Computed values

Sr₄ZnO₅ (I4)
functional: MACE-MPA-0 (machine-learned potential)
lowest optical phonon at the zone centre (negative if imaginary): -99.71 cm⁻¹

Pb₂Ti₃O₈ (C2/m), (010) in-plane biaxial strain of +1%
functional: DFT (PBEsol)
lowest optical phonon at the zone centre (negative if imaginary): 72.41 cm⁻¹
mean electronic relative permittivity: 6.278
long-wavelength refractive index (mean over directions): 2.506

ordered Cd₀.₃₇₅Hg₀.₂₅Zn₀.₃₇₅S (P3m1), (0001) in-plane biaxial strain of -1%
functional: r2SCAN meta-GGA
lowest optical phonon at the zone centre (negative if imaginary): 16.24 cm⁻¹

ordered Ga₀.₂₅Al₀.₇₅As₀.₂₅Sb₀.₇₅ (Amm2)
functional: DFT (PBEsol)
lowest optical phonon at the zone centre (negative if imaginary): 45.01 cm⁻¹